Formula; Space group; Case; Functional; Remark; Result
Co3Ga3Ge; R-3m; V(Ge)^0, 28-atom supercell; HSE06; -; "DOS near E_F (about ±0.4 eV) 0.282 states/eV per atom; spin polarization near the Fermi level 11.76 %; total spin magnetic moment of the cell 6.019 μ_B; maximum site-projected spin moment 0.676 μ_B"
Ti7VC4; R3m; -; r2SCAN; -; DOS near E_F (about ±0.4 eV) 0.599 states/eV per atom
Cu4Zn8Sn; C2/m; -; r²SCAN+D3(BJ); -; DOS near E_F (about ±0.4 eV) 0.284 states/eV per atom
ordered Zr3Mo1.5W0.5; Amm2; -; HSE06; -; DOS near E_F (about ±0.4 eV) 1.073 states/eV per atom
K2Sc2Bi2Se; I4/mmm; V(Se)^0, 35-atom supercell; r2SCAN; -; DOS near E_F (about ±0.4 eV) 0.285 states/eV per atom
Ni2In3Sn; Pn-3m; -; HSE06; doubtful; "DOS near E_F (about ±0.4 eV) 0.387 states/eV per atom; formation energy referenced to the Fm-3m phases of NiSn2 and NiIn2 -16.85 meV/atom"
K3Ag2F7; Ccce; V(K)^0 (9-fold site), 24-atom supercell; HSE06; -; DOS near E_F (about ±0.4 eV) 0.156 states/eV per atom
Hf2TiSe4Te2; C2/m; La(Hf), 1 in every 6 substituted; r²SCAN+D3(BJ); -; DOS near E_F (about ±0.4 eV) 0.242 states/eV per atom
Ca4Au5Si3; Cm; Sb(Si) (site 3 of 3), 1 in every 9 substituted; PBEsol; -; DOS near E_F (about ±0.4 eV) 0.343 states/eV per atom
Ag3ZnIn8; Pm-3m; -; WC; -; DOS near E_F (about ±0.4 eV) 0.401 states/eV per atom
D024 TiPt3; P63/mmc; Au substituting for Pt (site 1 of 2), 1 in 24; HSEsol; -; DOS near E_F (about ±0.4 eV) 0.268 states/eV per atom
ordered ZrPdCuGa0.5Al0.5; P-4m2; Ga(Al)^0, 32-atom supercell; HSE06; -; DOS near E_F (about ±0.4 eV) 0.301 states/eV per atom
Hf2CoGe2; Cmmm; -; SG4; -; DOS near E_F (about ±0.4 eV) 0.477 states/eV per atom
Au7AgIn2Sn2; C2/m; -; HSE06; -; DOS near E_F (about ±0.4 eV) 0.298 states/eV per atom
SrRhPF; P4/nmm; Sb(P), 1 in every 8 substituted; PBEsol; -; DOS near E_F (about ±0.4 eV) 0.439 states/eV per atom
V3Pd4; Cmmm; -; r²SCAN+SOC; -; DOS near E_F (about ±0.4 eV) 0.869 states/eV per atom
Mg2Pt9Ga; P4/mmm; V(Mg)^0, 24-atom supercell; r2SCAN; -; DOS near E_F (about ±0.4 eV) 0.741 states/eV per atom
Rh8Pd; I4/mmm; Pd(Rh)^0 (next to 2 Pd and 10 Rh), 27-atom supercell; HSE06; -; DOS near E_F (about ±0.4 eV) 1.044 states/eV per atom
Hf6CoSe2; P31m; -; rev-vdW-DF2; -; DOS near E_F (about ±0.4 eV) 0.615 states/eV per atom
CmPd3; Pm-3m; -; PBEsol; doubtful; DOS near E_F (about ±0.4 eV) 0.672 states/eV per atom
SrMg4Ge3; P4/mmm; V(Ge)^0 (8-fold site), 32-atom supercell; rVV10; -; DOS near E_F (about ±0.4 eV) 0.276 states/eV per atom
La2BiO2; I4/mmm; Se(O), 1 in every 10 substituted; r2SCAN; -; DOS near E_F (about ±0.4 eV) 0.184 states/eV per atom
Pd8Si2P; P-1; C(i)^0, 33-atom supercell; PBEsol; -; DOS near E_F (about ±0.4 eV) 0.307 states/eV per atom
TaMo3Se6Te2; P-6m2; -; LDA; doubtful: the cell's symmetry or starting geometry may have kept it from a lower structure; DOS near E_F (about ±0.4 eV) 0.270 states/eV per atom
Ni3AuC; Pm-3m; Ga(Au), 1 in every 8 substituted; MS-PBEl; -; "DOS near E_F (about ±0.4 eV) 0.834 states/eV per atom; spin polarization near the Fermi level -8.71 %; maximum site-projected spin moment 0.146 μ_B"
Sc5BiSe4; Immm; V(Se)^0 (site 2 of 2), 30-atom supercell; r²SCAN+SOC; -; DOS near E_F (about ±0.4 eV) 0.592 states/eV per atom
HfZr4TiN6; P3m1; -; HISS+SOC; -; DOS near E_F (about ±0.4 eV) 0.275 states/eV per atom
Y5Ir3; P63/mcm; Au(Ir), 1 in every 12 substituted; MS-B86bl; -; DOS near E_F (about ±0.4 eV) 0.726 states/eV per atom
La2Ni2Sn; P4/mbm; V(Ni)^0, 30-atom supercell; PBEsol; -; DOS near E_F (about ±0.4 eV) 0.740 states/eV per atom
HfZr6N7; I4/mmm; -; r²SCAN+SOC; -; DOS near E_F (about ±0.4 eV) 0.314 states/eV per atom
NbCr4Ga; F-43m; -; AM05; -; DOS near E_F (about ±0.4 eV) 0.644 states/eV per atom
Ba6ZnIn3Ge4; C2; -; r2SCAN; -; "DOS near E_F (about ±0.4 eV) 0.451 states/eV per atom; formation energy referenced to the Immm phases of Ba3Zn2Ge2 and Ba3In2Ge2 -0.630 meV/atom"